Simulation summary

Hf4Nb4AlIn in Cmmm was studied in r²SCAN (remark: without LO-TO splitting), where its highest zone-center phonon frequency equals 261 cm-1.
LuSbBr6 in C2 was studied in HSE06+D3 (remark: without LO-TO splitting), where its highest zone-center phonon frequency equals 194 cm-1.
Within SCAN, Li₂PtSb in F4̄3m is found to have a volume of 15 Å³/atom.
GeTiO₄ in P2/c was studied in PBEsol, where its volume equals 10 Å³/atom.
CaLaRu₂Sn₂ in P4mm ((001)-plane biaxial strain: +1.5%) was studied in HSE06, where its volume equals 25 Å³/atom.
Hf₃Mo₂Pd in P4/mmm was studied in PBEsol, where its formation energy equals -0.3 eV/atom.
IrPt in R3̄m was studied in r²SCAN, where its density of states within about 0.2 eV of the Fermi level equals 1.261 states/eV per atom, its mean Fermi velocity equals 5.076 10⁵ m/s, its Drude plasma energy (mean over directions) equals 8.586 eV, its Drude plasma energy (in the basal plane) equals 8.336 eV, its Drude plasma energy (along c) equals 9.066 eV and its resistivity times mean free path, ρλ (mean over directions) equals 4.300 10⁻¹⁶ Ω m².
Within PET-MAD-S 1.6 (machine-learned potential), Ag₄Si in Im3̄m is found to have a bulk modulus of 73 GPa.
Cs₂PbF₆ in P3̄m1 (under 4.5 GPa pressure) was studied in vdW-DF3-opt2, where its volume equals 17 Å³/atom.
Within PBEsol, Au₂B in P6₃/mmc is found to have a lowest optical phonon at the zone centre (negative if imaginary) of 43.91 cm⁻¹, a resistivity from phonons at 300 K (in the basal plane) of 15.31 μΩ cm, a resistivity from phonons at 300 K (along c) of 10.92 μΩ cm, an electron-phonon coupling constant λ of 0.497 and an electrons' mean free path at 300 K of 7.673 nm.
zinc-blende CdSe in F-43m (+2% uniaxial strain along [110]) was studied in Stillinger-Weber (force field), where its energy relative to the unstrained cell equals 2.726 meV/atom and its uniaxial stress, positive in tension equals 1.570 GPa.
Within r²SCAN+D3(BJ), LiAsCO in Cmcm is found to have a hole mass (harmonic mean over directions) of 0.739 m_e, a shear modulus (Hill average) of 8.45 GPa, a Young's modulus (Hill average) of 22.79 GPa and a Poisson's ratio (Hill average) of 0.348.
Within PBEsol, In₃Ga₂N₅ in R3m is found to have a bulk modulus of 149 GPa.
Within r²SCAN+D3(BJ), Cs2VF4 in I4/mmm is found to have a volume of 19 Å³/atom.
HfPdNiGa in F4̄3m was studied in r²SCAN, where its density of states within about 0.2 eV of the Fermi level equals 0.598 states/eV per atom and its mean Fermi velocity equals 4.171 10⁵ m/s.
Within rVV10, CdI2-type NiO₂ (uniaxial strain ∥ [11̄00]: -0.8%) (remark: doubtful: it relaxed to a cell whose proportions differ from the given one's by over 8%; without LO-TO splitting) is found to have a highest zone-center phonon frequency of 616 cm-1.